Within ωB97X-D3(BJ), gaseous BrNO⁻ (doublet, in loosely held pieces, anion of: nitrosyl bromide) is found to have a zero-point vibrational energy of 0.137 eV.
SiGe (F-43m) at a substitutional Pb doping level of 7.3×10²⁰ cm⁻³ (Ge-site dopant fraction x = 3.12%) (long-range-ordered alloy, regularly spaced neutral dopants, constrained to the pristine r2SCAN cell, no SO coupling) was studied in DFT-r2SCAN (remark: not checked against measurements), where its conduction band energy at the L point with respect to the CBM in the pristine host equals 0.421 eV and its L-valley energy shift with respect to the CB edge due to doping equals 0.008 eV.
an isolated system of one neutral titanium atom and one neutral iodine atom (lowest electronic state found, spin-unrestricted) was studied in scalar-relativistic r2SCAN, where its ⟨S**2⟩ at r = 1.2 Å equals 8.77, its ⟨S**2⟩ at r = 1.3 Å equals 8.76, its ⟨S**2⟩ at r = 1.4 Å equals 3.77, its ⟨S**2⟩ at r = 1.5 Å equals 3.78, its ⟨S**2⟩ at r = 1.6 Å equals 0.76 and its ⟨S**2⟩ at r = 1.8 Å equals 0.78.
The vacancy-H pair (V_N–Hᵢ) in gallium mononitride (charge +1, spin 1/2, about Cs symmetry, nucleus: N with 4 Ga at 1.90 to 1.96 Å, 3.89 Å from the atom with the most spin, mean of 2 alike) was studied in DD-PBE0 on HSE06 geometries (remark: this charge is never the stable one), where its ¹⁴N Fermi contact hyperfine constant equals 3.58 MHz, its axial part b of the ¹⁴N hyperfine interaction (A∥ = a_iso + 2b) equals 0.35 MHz, its ¹⁴N nuclear quadrupole coupling constant equals 0.23 MHz and its integrated spin magnetization in the atom's Voronoi volume equals 0.006 electrons.
the gas-phase reaction MoI4 + H2 → MoHI3 + HI was studied in ωB97M(2)//PBE0-D3(BJ) (remark: not checked against measurements; oxidative addition wasn't searched), where its HTS − ΣH(separated reactants) at 298 K, one step equals 136.1 kJ/mol.
A C atom (bonded to 2 H and 2 C; one of 2 alike) of intact adsorbed tricarbonyl(1,3-cyclohexadiene)ruthenium on bare RuAl(110) (coverage 1.00 per nm²) was studied in PBEsol ΔSCF on r2SCAN+rVV10 geometries (remark: its lab check passed, but had no case like this; a charge-transfer final state, so the main line may lie higher), where its C 1s core-level binding energy (CLBE, Fermi-level reference, aligned to one measured peak) equals 284.69 eV.
The reaction MoF5* + H2 → MoHF4* + HF on amorphous Si3N4 with 4.3 NH2 and 4.3 NH per nm², carrying the product of N-H* + MoF6 → N-MoF5* + HF (1.16 nm² cell) was studied in HSE06-D3(BJ)//r2SCAN+rVV10 with a CCSD(T) cluster correction (remark: not checked against measurements; its edge-sharing tetrahedra may be unusually reactive; one patch of a glass that a learned potential made; the precursor's own reaction is doubtful; the slab has a lower form), where its final-state energy with products adsorbed, relative to reactants at infinite separation equals 0.44 eV, its overall reaction energy, separated reactants to separated products equals 1.05 eV and its desorption energy of the gaseous by-product equals 0.62 eV.
the ionizing collision of an electron with a free VOCl molecule producing VO + Cl⁺ + 2e was studied in ωB97M-V//ωB97X-D3(BJ) (remark: not checked against measurements), where its 0 K thermochemical threshold energy equals 17.51 eV.
Within DFT-HSE06, a vacancy of S in free-standing monolayer WS2 (2H) under 2% biaxial compression (remark: such sites, shapes and spins missed their lab check) is found to have a net magnetic moment from spin at q = 0 of 0.0 μ_B and a net magnetic moment from spin at q = -1 of 1 μ_B.
the exchange reaction Pt(CH₂CHCH₂)₂(g) + SiH₂Cl₂(g) → Pt(CH₂CHCH₂)Cl(g) + SiH₂ClCH₂CHCH₂(g) was studied in ωB97X-D3(BJ), where its entropy change at 298 K and 1 bar from the separated reactants to the singlet activated complex of step 2 of 2 equals -163.1 J/(mol K) and its zero-point energy contribution to the transition-state enthalpy relative to the separated reactants (singlet pathway, step 2 of 2) equals 1.8 kJ/mol.
a bilayer of WSSe (S-W-Se from the bottom) on MoSSe (S-Mo-Se from the bottom) in AbA CbC stacking (sites lettered from the bottom, anions in capitals, strained to a common lattice) was studied in optB86b-vdW (remark: not checked against measurements), where its VB edge position relative to E_vac on the upper side equals -4.680 eV and its CBM vs. vacuum (top surface) equals -3.504 eV.
a freestanding ZrO₂ membrane with (110) faces and 4 cation layers, derived from the polar oIII polymorph (Pca2_1) (polar axis c, bare) was studied in LDA on r2SCAN+rVV10 geometries (remark: not checked against measurements), where its E_surf (mean of both faces) equals 1.6 J/m2, its energy above the bulk monoclinic (P21/c) polymorph equals 994.9 meV per cation, its energy of the uncleaved crystal above the bulk monoclinic phase (space group P21/c) equals 40.1 meV per cation and its magnitude of the vacuum potential step across the slab equals 0.00 eV.
An O atom (bonded to 1 In, 1 Ga and 1 Zn; 2.11 Å from the defect) at interstitial H (charge -1; as a hydroxyl; nearest metals Zn at 2.4 Å, Zn at 2.5 Å, In at 2.8 Å, In at 2.9 Å and In at 2.9 Å) in a-InGaZnO (In:Ga:Zn = 2:2:1) was studied in DFT-r2SCAN (remark: such values missed their lab check; a learned potential made the glass; metals trap two of the electrons, and in HSE06 such forms are almost never as stable as charge +1; includes a lasting rearrangement of the glass), where its ¹⁷O quadrupolar coupling constant C_Q equals 5.12 MHz and its EFG asymmetry parameter η equals 0.17.
The reaction Mo(CO)6 → Mo(CO)5* + CO at a full inhibitor layer of benzotriazole (bound by benzotriazole + OH* → C6H4N3* + H2O; 2.1 per nm²) on amorphous SiO₂ with 4.1 OH/nm² (1.45 nm² cell, gas at 10 Pa) was studied in transition-state theory on HSE06-D3(BJ)//r2SCAN+rVV10 (remark: not checked against measurements; one patch of a glass that a learned potential made; the slab has a lower form; with estimated vibrations), where its log10 of net reaction events per site per second at 150 °C, disregarding competing reactions equals -9.2, its log10 of net reaction events per site per second at 250 °C, disregarding competing reactions equals -7.6 and its log10 of net reaction events per site per second at 350 °C, disregarding competing reactions equals -6.4.
Within RPBE//rev-vdW-DF2, the dissociation of adsorbed CH₂CH(CH₂)O into adsorbed CH₂CHCH₂ and O on Ir(111) is found to have a forward barrier Ea,fwd, referenced to the adsorbed reactant of 1.23 eV.
Within PBE0-D3(BJ)/SMD//B3LYP-D4, the aqueous cleavage of the Si-O bond of SiH-O at a corner of the cage Si4O6, whose other corners bear H (a cluster model of hydrogen silsesquioxane) by HF2⁻ (3 further explicit waters, etchant at 1 mol/L, associative path) (remark: this method missed its lab check; rough, as its top isn't a saddle) is found to have a largest free energy barrier at 25 °C measured from the reactants or any preceding minimum of 33.0 kJ/mol and a log10 of the per-bond transition state theory rate in s⁻¹ at 25 °C in 1 M etchant of 7.0.